Simulation summary

| formula | symmetry | system | theory | theoretical band gap [eV] |
|---|---|---|---|---|
| Al₄Ni₅Zr | P4/mmm | (110) facet, 6.1 Å film | GGA-PBEsol | 0.00 |
| Al₂Ga₃P₃Sb₂ | R3m | (11-20) facet, 8.1 Å film | HISS+SOC | 1.64 |
| Ag₂Ba₄N | - | slab cut parallel to the (010) plane, about 12 Å thick (on the ordered crystal's own axes), with Pb for the outermost Ba | HSE | 0.00 |
| Rb₂Te₅ | C2/m | (110) facet, 20.2 Å film | sX-LDA | 0.94 |